Crystal & Space group & Case & Theory & Remark & Work function Φ [eV] \\
\hline
FePt5Zn4 & P4/mmm & (101) surface, 11.1 Å film & r2SCAN & - & 4.38 \\
triclinic Sn$_2$HgBi$_2$ intermetallic & P$\bar{1}$ & (0 0 1) facet, 23.0 Å thick film & OFR2 & - & 4.06 \\
PtAl$_2$ intermetallic & - & slab cut parallel to the (311) plane, thickness of about 7 Å, with substitution of the outermost Al by In & LDA & - & 4.58 \\
trigonal CHfTeZr & P$\bar{3}$m1 & (11$\bar{2}$0) facet, 7.0 Å thick film & PBEsol & - & 3.95 \\
tetragonal Sc$_2$TiZn$_3$ intermetallic & P4/mmm & (1 0 1) facet, 12.3 Å thick film & HSE06 & - & 3.61 \\
rhombohedral lanthanum scandium selenide LaScSe$_2$ & R$\bar{3}$m & (11$\bar{2}$0) facet, 4.0 Å thick film & r2SCAN+D3(BJ)+SOC & - & 2.67 \\
NiAs-type NbS & - & (10$\bar{1}$0) facet, 14.1 Å thick film & HSE06 & - & 4.10 \\
orthorhombic GeSiTi & Fdd2 & (0 1 0) facet, 6.5 Å thick film & LDA & - & 4.20 \\
Fe$_4$Ni intermetallic & - & slab cut parallel to the (10$\bar{1}$1) plane, t$_{film}$ ≈ 8 Å, surface ∥ parent {733}_cubic, outermost Fe → Mn & PBEsol & - & 4.34 \\
V2Sn & I4/mmm & (100) surface, 6.5 Å film & mBEEF & - & 3.93 \\
monoclinic AsGeW & C2/m & (0 1 0) facet, 4.9 Å thick film & HSE06 & doubtful & 4.72 \\
Pu2TaRh9 & P-3m1 & (0001) surface, 20.4 Å film & PBEsol & - & 4.06 \\
monoclinic TiAu$_9$ intermetallic & C2/m & (0 1 0) facet, 4.0 Å thick film & HSEsol & - & 4.89 \\
Y2Pt6Al & C2/m & (001) surface, 6.0 Å film & r2SCAN+SOC & - & 4.59 \\
tetragonal gallium oxide GaO & P4$_1$2$_1$2 & (0 0 1) facet, 9.0 Å thick film & HSEsol & - & 5.32 \\
AgBrCl & - & neutral Cl vacancy defect (VCl) in a sheet, 36-atom supercell & r2SCAN & doubtful & 6.55 \\